DFT results

At the r2SCAN ΔSCF on r2SCAN+rVV10 geometries level, a Sn atom (in C6H18N3Sn; bonded to 3 N) of the adsorbed product of the step Sn(NMe2)4 → Sn(NMe2)3* + NMe2* on clean TiN(100) slab (coverage = 0.86/nm2) (remark: its lab check passed, but had no case like this; its calibration, in a metal, may not carry over; the product may have lower forms) shows a core-level Sn 3d5/2 binding energy (from the Fermi level, calibrated to one measured line) of 486.84 eV.